{"formula": "the gas-phase reaction Mn(MeCp)(CO)3 + NH3 → Mn(NH2)(CO)3 + MeCpH", "xc": "r²SCAN-D4//PBE0-D3(BJ)", "remark": "not checked against measurements", "ΔH_rxn at 298 K [kJ/mol]": 239.5}
{"formula": "the gas-phase reaction cyclo[CH(CH3)CH2CH2CH2CH2CH2] → cyclo[C(CH3)CH2CH2CH2CH2CH] + H2", "xc": "optB88-vdW//PBE0-D3(BJ)", "remark": "not checked against measurements", "Δ_rH(298 K) [kJ/mol]": 97.8}
{"formula": "the gas-phase reaction Si(OMe)3(OiPr) → SiH(OMe)3 + Me2CO", "xc": "ωB97M-V//PBE0-D3(BJ)", "remark": "not checked against measurements", "ΔH_rxn at 298 K [kJ/mol]": 172.7, "ΔG_r at 298 K and 1 bar [kJ/mol]": 115, "ΔG_r at 500 K and 1 bar [kJ/mol]": 75, "ΔG_r at 700 K and 1 bar [kJ/mol]": 35}
{"formula": "gas-phase reaction Ir(MeCp)(chd) + H2O → Ir(OH)(chd) + MeCpH", "case": "chd: 1,3-cyclohexadiene", "xc": "r²SCAN-D4//PBE0-D3(BJ)", "remark": "not checked against measurements", "ΔH_rxn at 298 K [kJ/mol]": 165.8}
{"formula": "homogeneous gas reaction in which SiCl(CH3)3 and AlH3 swap ligands to yield SiH(CH3)3 and AlH2Cl", "xc": "PW6B95-D3(BJ)//ωB97X-D3(BJ)", "remark": "not checked against measurements", "Δ_rH(298 K) [kJ/mol]": -49.9}
{"formula": "gas-phase reaction CH2CHOH → CH2CHO + H", "xc": "RPBE//PBE0-D3(BJ)", "remark": "not checked against measurements", "Δ_rH(298 K) [kJ/mol]": 323.1}
{"formula": "the gas-phase reaction Si(CH3)2(N(CH3)2)2 + Si(NH2)4 → Si(CH3)2(NH2)(N(CH3)2) + Si(NH2)3(N(CH3)2)", "case": "second reactant: a molecular model of an amino group; surface modeled: silicon nitride", "xc": "PBE0-D3(BJ)//ωB97X-D3(BJ)", "remark": "not checked against measurements", "Δ_rH(298 K) [kJ/mol]": 5.6}
{"formula": "gas-phase reaction PH2(SH) → PH + H2S", "xc": "r²SCAN-D4//PBE0-D3(BJ)", "remark": "not checked against measurements", "ΔH_rxn at 298 K [kJ/mol]": 217.1}
{"formula": "gas-phase abstraction from AlH(CH3)2 by atomic chlorine to form Al(CH3)2 and HCl", "xc": "ωB97M-V//ωB97X-D3(BJ)", "Δ_rH(298 K) [kJ/mol]": -67.8, "Gibbs free energy of the products relative to the reactants at 100 °C and 1 bar [kJ/mol]": -73.6, "Gibbs free energy of the products relative to the reactants at 200 °C and 1 bar [kJ/mol]": -75.3, "Gibbs free energy of the products relative to the reactants at 300 °C and 1 bar [kJ/mol]": -76.8, "Gibbs free energy of the products relative to the reactants at 400 °C and 1 bar [kJ/mol]": -78.2}
{"formula": "gas-phase reaction GaI3 + H2S → GaI2(SH) + HI", "xc": "ωB97M(2)//PBE0-D3(BJ)", "remark": "not checked against measurements", "ΔH_rxn at 298 K [kJ/mol]": 36.4}
{"formula": "gas-phase reaction cyclo[C(CH2CH3)CH2CH2CHCHCH] → cyclo[C(CH2CH3)CH2CHCHCHCH] + H", "xc": "RPBE//PBE0-D3(BJ)", "remark": "not checked against measurements", "Δ_rH(298 K) [kJ/mol]": 280.3}
{"formula": "homogeneous gas reaction in which AlCl3 and Al(CH3)3 swap ligands to yield Al(CH3)Cl2 and Al(CH3)2Cl", "xc": "PBE0-D3(BJ)//ωB97X-D3(BJ)", "remark": "not checked against measurements", "Δ_rH(298 K) [kJ/mol]": -36.9}
{"formula": "gas-phase reaction Mo(OEt)6 → MoH(OEt)5 + MeCHO", "xc": "ωB97M-V//PBE0-D3(BJ)", "remark": "not checked against measurements", "ΔH_rxn at 298 K [kJ/mol]": 142.8, "ΔG_r at 298 K and 1 bar [kJ/mol]": 83, "ΔG_r at 500 K and 1 bar [kJ/mol]": 41, "ΔG_r at 700 K and 1 bar [kJ/mol]": 1}
{"formula": "gas-phase reaction SiMe3(OEt) → SiHMe3 + MeCHO", "xc": "ωB97M(2)//PBE0-D3(BJ)", "remark": "not checked against measurements", "ΔH_rxn at 298 K [kJ/mol]": 166.1}
{"formula": "gas-phase reaction cyclo[CH(CH(CH3)2)CH2CH2CH(CH3)CH2CH2] → cyclo[CH(CH3)CH2CH2CH(CHCH3)CH2CH2] + CH3", "xc": "PBE0-D3(BJ)", "remark": "not checked against measurements", "Δ_rH(298 K) [kJ/mol]": 344.9, "entropy change of the reaction at 298 K and 1 bar [J/(mol K)]": 193}
{"formula": "gas-phase silylation MoCp(CO)2(NO) + SiH4 → Mo(SiH3)(CO)2(NO) + CpH", "xc": "PBE0-D3(BJ)//ωB97X-D3(BJ)", "remark": "not checked against measurements", "Δ_rH(298 K) [kJ/mol]": 257.1}
{"formula": "gas-phase reaction As(iPr)3 → AsH(iPr)2 + propene", "xc": "r²SCAN-D4//PBE0-D3(BJ)", "remark": "not checked against measurements", "ΔH_rxn at 298 K [kJ/mol]": 87.7}
{"formula": "gas-phase reaction Si2H6 → SiH4 + SiH2", "xc": "PBE0-D3(BJ)", "remark": "the same calculation in ωB97M-V missed its lab check", "Δ_rH(298 K) [kJ/mol]": 246.4, "entropy change of the reaction at 298 K and 1 bar [J/(mol K)]": 138}
{"formula": "gas-phase reaction BH3 → BH + H2", "xc": "r²SCAN+rVV10//PBE0-D3(BJ)", "remark": "not checked against measurements", "Δ_rH(298 K) [kJ/mol]": 368.2}
{"formula": "gas-phase reaction CH3NHCN → CH2NCN + H2", "xc": "ωB97M-V//PBE0-D3(BJ)", "remark": "not checked against measurements", "Δ_rH(298 K) [kJ/mol]": 129.4}
{"formula": "homogeneous gas reaction in which MoF6 and AlI3 swap ligands to yield MoF5I and AlFI2", "xc": "PBE0-D3(BJ)//ωB97X-D3(BJ)", "remark": "not checked against measurements", "Δ_rH(298 K) [kJ/mol]": 5.8}
{"formula": "gas-phase reaction In(nPr)3 → InH(nPr)2 + propene", "xc": "CCSD(T)//PBE0-D3(BJ)", "remark": "not checked against measurements", "ΔH_rxn at 298 K [kJ/mol]": 92.4}
{"formula": "gas-phase reaction La(vinyl)3 → LaH(vinyl)2 + C2H2", "xc": "ωB97M(2)//PBE0-D3(BJ)", "remark": "not checked against measurements", "ΔH_rxn at 298 K [kJ/mol]": 189.0}
{"formula": "gas-phase reaction SbH2(SMe) → SbH + MeSH", "xc": "CCSD(T)//PBE0-D3(BJ)", "remark": "not checked against measurements", "ΔH_rxn at 298 K [kJ/mol]": 126.9}
{"formula": "gas-phase reaction MoBr4 + H2 → MoHBr3 + HBr", "xc": "r²SCAN-D4//PBE0-D3(BJ)", "remark": "not checked against measurements", "ΔH_rxn at 298 K [kJ/mol]": 120.5}
{"formula": "gas-phase reaction SnCl3(NiPr2) → SnCl3(NHiPr) + propene", "xc": "CCSD(T)//PBE0-D3(BJ)", "remark": "not checked against measurements", "ΔH_rxn at 298 K [kJ/mol]": 66.6}
{"formula": "gas-phase ligand exchange Al(CH3CH(CH3)O)(CH3)2 + Si2H6 → AlH(CH3CH(CH3)O)(CH3) + CH3SiH2SiH3", "xc": "PW6B95-D3(BJ)//ωB97X-D3(BJ)", "remark": "not checked against measurements", "Δ_rH(298 K) [kJ/mol]": 5.3}
{"formula": "gas-phase oxidative addition CoCp(CO) + H2O → CoHCp(OH)(CO)", "xc": "ωB97M-V//ωB97X-D3(BJ)", "remark": "this method missed its lab check on transition metals' reaction enthalpies", "Δ_rH(298 K) [kJ/mol]": 56.1, "Gibbs free energy of the products relative to the reactants at 100 °C and 1 bar [kJ/mol]": 116.2, "Gibbs free energy of the products relative to the reactants at 200 °C and 1 bar [kJ/mol]": 132.4, "Gibbs free energy of the products relative to the reactants at 300 °C and 1 bar [kJ/mol]": 148.3, "Gibbs free energy of the products relative to the reactants at 400 °C and 1 bar [kJ/mol]": 164.0}
{"formula": "reaction of MoO2F2 with N2H4 to form MoO2(NH2NH)F and HF in the gas phase", "xc": "PW6B95-D3(BJ)//ωB97X-D3(BJ)", "remark": "the same calculation in ωB97M-V missed its lab check on transition metals' reaction enthalpies", "Δ_rH(298 K) [kJ/mol]": 13.3}
{"formula": "gas-phase reaction GeMe3(NEtMe) → GeHMe3 + MeN=CHMe", "xc": "ωB97M-V//PBE0-D3(BJ)", "remark": "not checked against measurements", "ΔH_rxn at 298 K [kJ/mol]": 83.2, "ΔG_r at 298 K and 1 bar [kJ/mol]": 34, "ΔG_r at 500 K and 1 bar [kJ/mol]": -1, "ΔG_r at 700 K and 1 bar [kJ/mol]": -36}
{"formula": "the gas-phase reaction Ir(acac)(CO)2 + H2 → IrH(CO)2 + Hacac", "case": "acac: acetylacetonato", "xc": "ωB97M(2)//PBE0-D3(BJ)", "remark": "not checked against measurements", "ΔH_rxn at 298 K [kJ/mol]": 203.1}
{"formula": "gas-phase reaction NbBr5 + NH3 → NbBr4(NH2) + HBr", "xc": "r²SCAN-D4//PBE0-D3(BJ)", "remark": "not checked against measurements", "ΔH_rxn at 298 K [kJ/mol]": 29.7}